Sn4CaBa (F-43m, no. 216) by DFT (r2SCAN) → formation energy -0.45 eV/atom